{"compound": "rhombohedral Ga7AlRh8", "space_group": "No. 146", "method": "DFT (LDA)", "remark": "doubtful: it includes the strain energy of another functional's geometry", "RhAl–RhGa mixing energy (P213 endmembers as reference) [meV per atom]": -0.168}